DFT results

Crystal & Space group & Functional & Reflectance (450 nm) [%] & Reflectance (550 nm) [%] & Reflectance (633 nm) [%] & Reflectance (650 nm) [%] \\
\hline
Ca$_2$Au$_{15}$Bi$_2$ & R-3m & DFT (r2SCAN) & 54 & 63 & 68 & 69 \\